Calculated properties

Formula; Space group; Case; Theory; Remark; Result
AlIr; Pm-3m, No. 221; vanadium diffusion via vacancies, substitutional on the Ir site, paired with V_Ir; PBEsol on r2SCAN geometries; "the same calculation in r2SCAN missed its lab check; an upper bound"; activation energy of diffusion at a fixed vacancy concentration 4.87 eV
m-HfO2; -; C(O)-Zr(Hf) pair, charge +1, spin 1/2, on the O site with 3 Hf at a mean 2.08 Å, about C1 symmetry, nucleus: Zr with 6 O at 2.08 to 2.22 Å and 1 C at 2.14 Å, part of the defect, 2.14 Å from the atom with the most spin; r2SCAN on HSE06 geometries; -; "quadrupole coupling eQVzz/h of ⁹¹Zr 54.9 MHz; net spin on the atom (in its Voronoi cell) 0.024 electrons"
periodic bulk crystal of ScF3; Pm-3m; etch reaction ScF3(s) + 3 CH3SH(g) → Sc(SCH3)3(g) + 3 HF(g); rev-vdW-DF2//r2SCAN+rVV10; only r2SCAN+rVV10 has a lab check's verdict; overall reaction energy per atom removed 6.11 eV
F absorbed interstitially just under the Sc-terminated ScSi(010) surface; -; b > a > c, F at 1.7 atoms nm⁻², most stable site, depth 2.15 to 4.3 Å; rev-vdW-DF2; -; "largest displacement of a host atom 0.20 Å; strain energy of the host lattice 0.46 eV"
AlNi; Pm-3m, No. 221; Cd(Al) center; r²SCAN; not checked against measurements; solution energy (against bulk Cd and bulk Al) 1.88 eV
pair of parallel-oriented MoSi2N4 septuple layers stacked AbBcBbA BcCaCcB from bottom to top; -; layers pressed together at 2 GPa, registry given from bottom to top, anions as capital letters; HSE06 on r2SCAN+rVV10 geometries; not checked against measurements; mean electrostatic potential at the upper layer's atoms minus the lower's 178.6 mV
elementary step CH3CCH2* → CH3CCH* + H* at the Si/Ti-terminated (0001) surface of Ti5Si3; -; -; rev-vdW-DF2; "not checked against measurements; the program warned about an electronic state"; reaction energy (each species adsorbed separately) -1.91 eV
In-Ga-Zn oxide (amorphous, 1:3:2 metal atomic ratio); -; O atom (neighbours Zn at 1.94 Å (which has 4 O), Zn at 2.01 Å (4 O), Zn at 2.06 Å (4 O), In at 2.17 Å (6 O)), defect-free, melt-quenched sample 8, broadened by 1 eV, energy scale aligned to the experimental peak of ZnO; r2SCAN with a full core hole; "such values missed their lab check; a learned potential made the glass"; "onset of the O K-edge absorption (where the cross-section reaches 0.25 Mb) 532.13 eV; centroid of the O K-edge absorption (over 528 to 548 eV) 538.37 eV; peak energy of the O K-edge absorption (1st of 2 peaks) 533.8 eV; peak energy of the O K-edge absorption (2nd of 2 peaks) 538.1 eV"
ordered Mg0.5Zn0.5Se; P-4m2, No. 115; Pt(i) center, alloy with ordered site occupancies; r2SCAN+rVV10 with HSE06 band edges; "a lower state may be missing; a charge may not be stable"; "zero phonon line (electron capture at charge +1) 2.28 eV; relaxation energy (electron capture at charge +1) 0.74 eV; emission width at 300 K (electron capture at charge +1) 0.47 eV"
GaInZnO4; R3m, No. 160; Co(Zn) center, neutral defect with 3 unpaired electrons, host modeled as ordered; r²SCAN; -; "distance from Co to O (the 3 nearest O) 2.00 Å; stretching force constant between Co and O (the 3 nearest O) 5.3 eV/Å²; distance from Co to O (the 4th nearest O) 2.00 Å; stretching force constant between Co and O (the 4th nearest O) 4.6 eV/Å²; distance from Co to O (the 5th nearest O) 2.38 Å; stretching force constant between Co and O (the 5th nearest O) -0.6 eV/Å²"
AlN(0001) with three of every four top Al atoms bonded to OH and the fourth to H2O; -; recoil ejection of Al(OH) from the surface, surface-normal impulse toward the vacuum on all of Al(OH), linked to the slab by 3 Al–N bonds, its Al located 2.28 Å below the uppermost atom, 1.00 nm² cell at 0 K; r2SCAN+rVV10 on r2SCAN geometries; not checked against measurements; frozen-atom removal energy (to take neutral Al(OH) far away with every atom frozen) 10.11 eV
bare ZrN(100) following chlorine adsorption, 1.2 × 10¹⁴ cm⁻² Cl added; -; 0.84 nm^2 surface supercell; r2SCAN+rVV10; -; "mean Bader charge before the modification (surface Zr bonded to 1 Cl of the added atoms) 1.99 e; mean Bader charge after the modification (surface Zr bonded to 1 Cl of the added atoms) 2.21 e; mean length of the intact back bonds to N before the modification (surface Zr bonded to 1 Cl of the added atoms) 2.268 Å; mean length of the intact back bonds to N after the modification (surface Zr bonded to 1 Cl of the added atoms) 2.306 Å"
amorphous In-Ga oxide (In:Ga = 1:2); -; "O atom (neighbours Ga at 1.91 Å (which has 4 O), Ga at 1.92 Å (5 O), In at 2.18 Å (6 O); 3.41 Å from the defect) at an O vacancy (charge +2; the missing O was bonded to 4 In; nearest metals In at 2.0 Å, In at 2.2 Å, In at 2.5 Å, Ga at 3.2 Å and In at 3.5 Å), 1 eV broadening, energy scale calibrated to ZnO's measured peak"; r2SCAN with half a core hole; "not checked against measurements; a learned potential made the glass; includes a lasting rearrangement of the glass"; "peak cross-section of the O K-edge absorption (1st of 2 peaks) 1.40 Mb; peak cross-section of the O K-edge absorption (2nd of 2 peaks) 0.45 Mb"
dimerized silicon (100)-(2×1) whose dimers each carry one hydrogen atom and one OH group, the latter always on the same side of the row; -; reaction O-H* + AlMe2(OiPr) → O-AlMe(OiPr)* + CH4 (first ligand exchange), slab area 1.18 nm² per cell; transition-state theory on RPBE//r2SCAN+rVV10; r2SCAN+rVV10 missed its lab check on barriers; "log10 of the rate constant of crossing the barrier in s⁻¹ (from the adsorbed state, 100 °C) 5.9; log10 of the rate constant of crossing the barrier in s⁻¹ (from the adsorbed state, 200 °C) 7.3; log10 of the rate constant of crossing the barrier in s⁻¹ (from the adsorbed state, 300 °C) 8.2"
amorphous ternary oxide containing gallium and zinc in a mole ratio of 1 to 1; -; "Zn atom (neighbours O at 1.86, 1.92, 2.05 and 2.28 Å; nearest metal Ga at 2.73 Å; 1.53 Å from the defect) at an O vacancy (charge +2; the missing O was bonded to 2 Ga and 1 Zn; nearest metals Zn at 1.5 Å, Ga at 2.1 Å, Ga at 2.9 Å, Zn at 3.1 Å and Ga at 3.3 Å)"; r²SCAN; "such values missed their lab check; a learned potential made the glass; includes a lasting rearrangement of the glass; the sign means little, as η is near 1"; "quadrupole coupling C_Q of ⁶⁷Zn 34.6 MHz; field-gradient asymmetry η 0.90"
H2* → 2 H* on Ir(111) with 2.5 nm⁻² of preadsorbed Me-amd; -; 1.61 nm² cell, Me-amd: N,N'-dimethylacetamidinate; RPBE//rev-vdW-DF2; the saddle is mainly another motion than the bond's breaking; "activation barrier from the adsorbed reactant 0.15 eV; reverse activation barrier from the separately adsorbed products 0.77 eV; energy of the transition state relative to the gas-phase reactant 0.20 eV"
In4NiCa; Cmcm, No. 63; J ∥ [10-1] on (111), single crystal, Fuchs-Sondheimer-type diffuse surfaces with p = 0; r2SCAN + a Boltzmann size-effect model; "not checked against measurements; its bulk resistivity comes from a calculation that missed its lab check"; "square-wire resistivity at 295 K (5 nm wide) 44.0 μΩ cm; square-wire resistivity at 295 K (10 nm wide) 28.5 μΩ cm; square-wire resistivity at 295 K (20 nm wide) 20.7 μΩ cm"
a-SiO2 with 4.1 surface OH sites per nm²; -; band of the antisymmetric deformation of CH3 bonded to N (3 modes per cell) at the reacting site before the step O-H* + (O)2Hf(C5H5)(NMe2)* → (O)3Hf(C5H5)* + HNMe2 (earlier: HfCp(NMe2)3 binds at O-H and loses NMe2 as HNMe2, then the grafted group loses NMe2 as HNMe2 to another O-H), supercell cross-section 1.5 nm²; GGA-PBEsol; "not checked against measurements; one small patch, and a learned potential made the glass"; infrared intensity (per cell, field normal to the surface) 12 km/mol
reaction Ni(iPr-amd)2* → Ni(iPr-amd)* + iPr-amd* on Ni/Si-terminated NiSi(111) precovered with 1.3 N(CH3)2 per nm²; -; 1.54 nm² cell, iPr-amd: N,N'-diisopropylacetamidinate; r2SCAN+rVV10//rev-vdW-DF2; "the same calculation in rev-vdW-DF2 missed its lab check on clean surfaces' barriers; the surface itself rearranges; the layer rearranges into a higher form than its reference, and a lower one may exist; DFT didn't follow the whole path"; energy of the transition state relative to the gas-phase reactant -2.53 eV
ZnS(110) (B3 structure) with a partially dissociated H2S layer (1:1 with surface Zn, one-third present as SH + H); -; "band of the S-H stretch of hydrogen-bonded SH2 bonded to Zn (the lower in wavenumber of 2 such; one mode per cell) at the reacting site after the step S-H* + SiMe3(NMe2) → S-SiMe3* + HNMe2, supercell cross-section 1.2 nm²"; GGA-PBEsol; the product may have lower forms; mean length of the stretching bonds 1.518 Å
4H-SiC; -; Al(Si)-Ti(Si) pair, 4H polytype, charge -1, on the Si site with 4 C at 1.89 to 1.90 Å and the Si site with 4 C at 1.88 to 1.89 Å, atom: C with 2 Si at 1.84 Å, 1 Ti at 1.97 Å and 1 Al at 1.98 Å, 2.0 Å from the defect; r²SCAN; -; "Bader charge of C (ground state) -2.51 e; change in the Bader charge of C (from the perfect crystal) 0.22 e"
α-Al2O3; -; C(Al)-Hf(Al) pair, charge +1, spin 1/2, about C3 symmetry, nucleus: Al with 6 O at 1.84 to 1.96 Å, 2.95 Å from the atom with the most spin, mean of 3 alike; HSE; "this charge is never the stable one; the isotropic part lacks core polarization"; "isotropic ²⁷Al hyperfine coupling a 5.55 MHz; axial ²⁷Al hyperfine coupling b (A∥ = a + 2b) 0.94 MHz"
In-Ga-Zn oxide (amorphous, 1:4:1 metal atomic ratio); -; "Ga atom (bonded to 5 O; 2.97 Å from the defect) at interstitial H (charge -1; as H on metal; nearest metals Ga at 1.7 Å, Zn at 1.8 Å, Ga at 2.8 Å, Ga at 3.0 Å and Ga at 3.1 Å)"; r²SCAN; "such values missed their lab check; a learned potential made the glass; usually not the lowest form at this charge"; "quadrupole coupling C_Q of ⁷¹Ga 15.0 MHz; field-gradient asymmetry η 0.80"
interstitial H near the interface of amorphous SiO2 on monolayer MoS2; -; 0.4 Å into the monolayer MoS2 from interface 2, bonded to 1 O at charge +1, bonded to 1 S at charge -1; HSE06+D3(BJ); "one site in one model; a metastable level; includes a wider rearrangement of the stack; this method missed its lab check"; "transition level above valence band of monolayer MoS2 (+1/0) 1.98 eV; transition level below conduction band of monolayer MoS2 (+1/0) 0.14 eV; transition level above valence band of amorphous SiO2 (+1/0) 4.76 eV; transition level below conduction band of amorphous SiO2 (+1/0) 2.72 eV"